DFT results

DFT (r2SCAN) predicts that the (111) facet of Sc$_3$Se$_4$ (Cmmm, no. 65) has a work function of 4.02 eV.